Calculated properties

ωB97M-V//PBE0-D3(BJ) gives the gas-phase reaction Zn(dmae)2 → Zn(dmae) + dmae (dmae: 2-dimethylaminoethoxo) (remark: not checked against measurements; unsure, as CCSD(T) disagrees) a bond dissociation enthalpy at 298 K of 412.9 kJ/mol, a Gibbs energy of reaction at 298 K and 1 bar of 347 kJ/mol, a Gibbs energy of reaction at 500 K and 1 bar of 299 kJ/mol and a Gibbs energy of reaction at 700 K and 1 bar of 253 kJ/mol.
harmonic transition-state theory on optB88-vdW//rev-vdW-DF2 predicts that WO((CH₃)₃CN)* → W((CH₃)₃CN)* + O* on W(110) (remark: the same calculation in rev-vdW-DF2 missed its lab check on barriers; a bond is so stretched that an adsorbate may be little more than its pieces; a ligand is bound by another atom than usual; the saddle has no imaginary mode on a rigid slab; the barrier may be too low, as DFT didn't follow the whole path) has a log10 of the backward rate constant in s⁻¹ (300 °C, per site at unit coverages) of 1.2.
RPBE//rev-vdW-DF2 gives Si(CH₃)₃(OC(CH₃)(CHC(CH₃)(O)))* → Si(CH₃)₂(OC(CH₃)(CHC(CH₃)(O)))* + CH₃* on the Ir(111) surface an energy of the transition state relative to the gas-phase reactant of 2.02 eV.
r2SCAN+rVV10//rev-vdW-DF2 gives Al(N(CH3)2)I2 adsorbed on Al-terminated Al3Ti(110) (remark: the same calculation in rev-vdW-DF2 missed its lab check) an adsorption energy (negative if bound) of -2.80 eV and a formation energy (against Al(s), CH4(g), NH3(g), HI(g) and H2(g)) of -2.97 eV.
r2SCAN with semicore states predicts that an O atom (bonded to 2 Ga and 1 Zn at 1.83 to 2.02 Å) in amorphous InGaZnO₄ quenched at 270 K/ps (pristine structure from quench run 7) (remark: such values missed their lab check; a learned potential made the glass) has a quadrupole coupling C_Q of ¹⁷O of 4.66 MHz.
B2GP-PLYP-D3(BJ)//ωB97X-D3(BJ) predicts that the gas-phase dissociative electron attachment e⁻ + VOCl → VCl⁻ + O (remark: not checked against measurements) has a thermochemical threshold energy at 0 K of 5.55 eV.
r2SCAN ΔSCF on HSE06 geometries predicts that an O atom (bonded to 1 Si at 1.67 Å and 2 Hf at 2.10 to 2.11 Å; 2.3 Å from the defect's centre; 0.3 Å into the monoclinic HfO2 from the interface) at an O vacancy (charge +1; spin moment 1 μB; 2.6 Å into the monoclinic HfO2 from the interface) in a stack of monoclinic HfO₂(001) slab supported on non-crystalline SiO₂ (remark: atoms' shifts narrowly missed their lab check; one small model of the interface; the mean of any spin-split line) has a core-level O 1s binding-energy shift (relative to the mean line inside the monoclinic HfO2 without the defect) of 1.10 eV.
harmonic transition-state theory on RPBE//rev-vdW-DF2 gives the reaction BHCl2* → BHCl* + Cl* on Mo(110) a log10 of the forward rate constant in s⁻¹ (200 °C) of 12.1, a log10 of the forward rate constant in s⁻¹ (300 °C) of 12.3, a log10 of the forward rate constant in s⁻¹ (400 °C) of 12.4, a log10 of the backward rate constant in s⁻¹ (300 °C, per site at unit coverages) of 3.5 and a log10 of the reaction probability per collision from the gas (300 °C) of 0.0.
r²SCAN gives an O atom (bonded to 1 Ga and 3 Zn; 3.64 Å from the defect) at an O vacancy (charge 0; the missing O was bonded to 2 In and 1 Ga; nearest metals Ga at 1.5 Å, In at 1.8 Å, In at 2.5 Å, Ga at 3.4 Å and Zn at 3.5 Å) in non-crystalline In–Ga–Zn oxide with [In]:[Ga]:[Zn] = 3:1:2 (remark: not checked against measurements; a learned potential made the glass; with the core hole its sign may differ) an initial-state O 1s binding-energy shift (relative to its element's mean in the defect-free film) of 0.40 eV and an initial-state O 1s binding-energy shift (relative to the same atom without the defect) of -0.13 eV.
ωB97M-V without VV10//ωB97X-D3(BJ) predicts that gaseous ZnEt2(AsH3) (name: (arsine)diethylzinc) (remark: not checked against measurements) has a mean static electronic polarizability of 16.9 Å³.
LDA on r2SCAN+rVV10 geometries gives Mg_Al at the 180° (112̄0) domain wall in wurtzite AlN (a-plane (armchair) inversion domain boundary, q = -1, one defect in every 107 Å² of boundary, no bowing during motion) (remark: not checked against measurements; uncorrected for its images' field, which can attract the wall) a barrier for the wall to step through the defect (easier direction) of 1.838 eV, a barrier for the wall to step through the defect (harder direction) of 1.838 eV, a highest overall climb for the wall to pass the defect (easier direction) of 1.975 eV and a highest overall climb for the wall to pass the defect (harder direction) of 1.975 eV.
r²SCAN predicts that substitutional Y (Y_Si) in diamond cubic silicon (ground-state structure at each charge state q) has a lowest principal value of the elastic dipole (positive if it expands the crystal) (charge -1, Fermi level at the valence band top) of 4.4 eV, a middle principal value of the elastic dipole (positive if it expands the crystal) (charge -1, Fermi level at the valence band top) of 6.2 eV and a highest principal value of the elastic dipole (positive if it expands the crystal) (charge -1, Fermi level at the valence band top) of 6.2 eV.
LAK + Landauer transport predicts that fluorine at a Σ5 coincidence-site-lattice symmetric tilt boundary in fcc Cu, (210) plane and [001] tilt axis (sitting substitutionally on Cu positions, solute excess counted as 7.0 solute atoms per nm²) (remark: the same calculation in r2SCAN missed its lab check on pure metals' clean boundaries; the solute changed the boundary's structure) has a specific resistance added to the clean boundary's of 1.32 fΩ m², a specific resistance of 1.47 fΩ m², a mean electron reflection probability of 62.9 % and a Landauer conductance per area of 0.4284 ×10¹⁵ S/m².
scalar-relativistic ωB97M-V predicts that an isolated I⁰–Hg⁰ atom pair (b = 0 trajectory on the lowest electronic state found, as a function of relative translational energy) (remark: not checked against measurements) has a distance of closest approach (at 1000 eV) of 0.780 Å and a distance of closest approach (at 3000 eV) of 0.573 Å.
ωB97X-D3(BJ) predicts that an intermediate in the gas-phase reaction Ir(CH₂CHCH₂)(CO)₃ + Si₂H₆ → Ir(SiH₃)(CO)₃ + SiH₃CH₂CHCH₂ (on the singlet surface, with no reacting bonds present except the existing Ir–C and the new Ir–Si) has an entropy at 298 K and 1 bar relative to the separated reactants of -156.4 J/(mol K), a Ir-Si distance (additional bond between the two reactants) of 2.41 Å, a Ir-Si Mayer bond order (additional bond between the two reactants) of 0.70 and a total Hirshfeld charge on the first reactant's atoms of 0.17 e.
B3LYP-D4/C-PCM predicts that the first transition state in the aqueous cleavage of the Ta-O bond of TaO(OH)2-OTaO(OH)2 (a cluster model of Ta2O5) by H2SO4 (3 further explicit waters, etchant at 1 mol/L, its parts already together, a path on which the metal first binds the new group; at this point: Ta-O forms and H transfer) has a Ta-O distance (bond to the leaving group) of 1.904 Å, a magnitude of the imaginary frequency of 49 cm-1, a Ta-O distance (forming bond) of 3.179 Å and an angle between the forming bond and the bond to the leaving group of 75 degrees.
HSE06 ΔSCF gives a Ge atom (bonded to 1 P at 2.36 Å, 2 Si at 2.38 Å and 1 Ge at 2.44 Å; bonded to the added P; 1.7 Å into the Si0.75Ge0.25 from the Si0.75Ge0.25/SiO2 interface at the channel's lower face) at a Si dangling bond (backed by two Ge and one O) with P in place of the Si (charge 0; 0.3 Å into the Si0.75Ge0.25 from the Si0.75Ge0.25/SiO2 interface at the channel's lower face) in a stack of HfO2/SiO2 on Si0.75Ge0.25(001) strained to Si (remark: atoms' shifts narrowly missed their lab check; one small model of the interface; the alloy is an ordered stand-in) a core-level Ge 2p binding-energy shift (relative to the mean line inside the Si0.75Ge0.25 without the defect) of 0.07 eV.
r2SCAN on HSE06 geometries predicts that a vacancy of Si next to interstitial H in zinc-blende SiGe [F-43m] (an ordered alloy, charge -2, spin 1/2, about Cs symmetry, nucleus: Si with 4 Ge at 2.40 Å, 6.19 Å from the atom with the most spin, mean of 2 alike) has a net spin on the atom (in its Voronoi cell) of 0.009 electrons.
r2SCAN + SOC + Boltzmann transport with a constant mean free path gives Ru₆ScP₄ [P6̄m2, no. 187] (r2SCAN lattice parameters and atomic positions) (remark: the same calculation in r2SCAN missed its lab check; a component's sign depends on the scattering that is assumed; so anisotropic that a polycrystal's value can lie far from the mean) an ordinary weak-field Hall coefficient at 295 K (negative if electron-like) (field along a) of 1.09 ×10⁻¹⁰ m³/C, an ordinary weak-field Hall coefficient at 295 K (negative if electron-like) (field along c) of -1.10 ×10⁻¹⁰ m³/C and an ordinary weak-field Hall coefficient at 295 K (negative if electron-like) (averaged over directions) of 0.358 ×10⁻¹⁰ m³/C.
r2SCAN+rVV10 gives an O atom (in CH3O; bonded to C, and to Al of the surface) of reacted MeOH (split into CH3O (on Al) and H (on N)) on bare AlN(10-10) (coverage 1.08 per nm²) (remark: other products may be lower) a bond length O-C of 1.40 Å, a bond length O-Al (to the surface) of 1.71 Å and a height above the adsorbate-free surface's top heavy atom of 1.8 Å.
HISS gives Be on C's site in 4H-SiC [P63mc] (on the quasi-cubic site of C, net spin 1 μB at charge +3 and 0 μB at charge +2) (remark: it has rearranged away from the named sites; a lower electronic state was found; such values missed their lab check) a relaxation energy (charge +3, from the geometry of charge +2) of 0.75 eV, a Huang Rhys factor (charge +3, from the geometry of charge +2) of 24, an effective phonon energy (charge +3, along the +3/+2 configuration coordinate) of 29 meV, a relaxation energy (charge +2, from the geometry of charge +3) of 0.84 eV, a Huang Rhys factor (charge +2, from the geometry of charge +3) of 19 and an effective phonon energy (charge +2, along the +3/+2 configuration coordinate) of 42 meV.
HSE predicts that interstitial H near the interface of amorphous HfO2 on amorphous Al2O3 (2.3 Å into the amorphous HfO2 from interface 2, bonded to 1 O at charge +1, bonded to 2 Hf at charge -1) (remark: one site in one model; a metastable level; the H stays a proton, with its electrons on the stack's own atoms; this method missed its lab check; includes rebonding) has a vertical level above valence band of amorphous HfO2 (charge 0 to +1) of 3.51 eV, a relaxation energy after the vertical transition (charge 0 to +1) of 1.56 eV and a mass-weighted displacement ΔQ between the charge states (+1/0) of 9.7 amu^½ Å.
RPBE//rev-vdW-DF2 gives an adlayer of CH3 on Hf/N-terminated HfN(100) (1.03 nm² cell) (remark: not checked against measurements) a mean adsorption energy per adsorbate (negative if bound) (9.7 per nm²) of -1.51 eV and a mean adsorption energy per adsorbate (negative if bound) (10.7 per nm²) of -1.25 eV.
r2SCAN+rVV10 predicts that pseudomorphic molybdenum on palladium (110) (θ = 2 ML) (remark: the slab's magnetism may be an artefact) has a work function of 3.92 eV, a shortest distance from the first layer to substrate Pd of 2.71 Å, a Bader charge per atom of the first layer of 0.44 e, a magnitude of the top layer's Hirshfeld spin moment per atom of 0.08 μB and a top layer's d-band centre relative to the Fermi level of 0.03 eV.
rev-vdW-DF2 predicts that an ordered monolayer of the carboxylic acid C19H38O2 (R-COOH → RCOO* + ½ H2, R = octadecyl) on (110) face of bare tantalum (coverage 3.72 molecules nm⁻², 2 per surface cell) (remark: not checked against measurements) has a work function of the uncoated surface of 5.01 eV.
LAK on r2SCAN geometries predicts that a Ga atom (bonded to 4 O; 3.79 Å from the defect) at an O vacancy holding one H (charge -1; as H on metal; the missing O was bonded to 3 Ga; nearest metals Ga at 1.8 Å, Ga at 1.9 Å, Ga at 2.4 Å, Ga at 3.3 Å and Ga at 3.6 Å) in am-Ga₂O₃ (remark: such values missed their lab check; a learned potential made the glass; metals trap two of the electrons, and in HSE06 such forms are almost never as stable as charge +1; the sign means little, as η is near 1) has a quadrupole coupling C_Q of ⁷¹Ga of -18.4 MHz.
ωB97M-V/SMD//B3LYP-D4 predicts that the Hf–N bond-breaking reaction of Hf(OH)₃-NHHf(OH)₃ (a cluster representing an oxidized hafnium nitride surface) with F⁻ in water (3 additional explicit water molecules, 1 M etchant, pathway in which the metal first binds the incoming group) (remark: this method missed its lab check; the change with temperature is unreliable; the metal has fewer neighbors than in many solids, so may react far more easily than its film; the metal may hold too few waters; ωB97M-V's barriers on metals are below measured ones; forms with a further bridge, which can be much lower, were left out) has a Gibbs energy barrier at 80 °C (largest rise from the reactants or any minimum reached first) of 88.0 kJ/mol and a log10 of the Eyring rate per bond in s⁻¹ (80 °C, 1 mol/L of etchant) of -0.1.
PBE0-D3(BJ) predicts that the gas-phase reaction Zr(NEtMe)4 + HF → ZrF(NEtMe)3 + HNEtMe has a magnitude of the transition state's imaginary frequency of 102 cm-1, a F-H distance in the transition state (breaking bond) of 1.046 Å, a Zr-N distance in the transition state (breaking bond) of 2.184 Å, a N-H distance in the transition state (forming bond) of 1.409 Å and a Zr-F distance in the transition state (forming bond) of 3.066 Å.
HSE gives a Ga atom (bonded to 4 N at 1.95 to 1.96 Å; 1.6 Å into the Al0.25Ga0.75N from the interface at the Ga face (0001) of GaN) in a stack of pseudomorphic Al0.25Ga0.75N on GaN(0001) (remark: one small model of the interface; the alloy is an ordered stand-in) an intrinsic-atomic-orbital (IAO) charge of Ga (ground state) of 0.85 e.
PBE0-D3(BJ)//ωB97X-D3(BJ) predicts that gaseous GeF2 (name: difluorogermylene) (remark: not checked against measurements) has an adiabatic ionization energy of 11.42 eV, a vertical electron affinity of 0.66 eV, an adiabatic electron affinity of 0.82 eV and an anion vertical detachment energy of 0.98 eV.
HSE06 ΔSCF on r2SCAN+rVV10 geometries gives a Hf atom (in Cl3HfMgO; bonded to O and 3 Cl) of the adsorbed product of the step Mg-O-H* + HfCl4 → Mg-O-HfCl3* + HCl (earlier: MgCp2 binds at O-H and loses Cp as CpH, then H2O replaces the grafted group's Cp with OH, releasing CpH) on α-cristobalite SiO₂(101) with 4.9 Q³ silanols/nm² (surface coverage 0.61 nm⁻²) (remark: its lab check passed, but had no case like this; its calibration, in a metal, may not carry over; the product may have lower forms; less sure for a transition metal in a compound) a core-level Hf 4f7/2 binding energy (from the vacuum level of the adsorbate-free surface, calibrated to one measured line) of 22.56 eV.
HSE06-D3//r2SCAN+rVV10 gives SiMe3(NHSiMe3) adsorbed on amorphous HfO2 with 6.7 OH per nm² (coverage 0.84 per nm², intact) (remark: not checked against measurements; one small patch, and a learned potential made the glass) an adsorption energy (negative if bound) of -1.33 eV.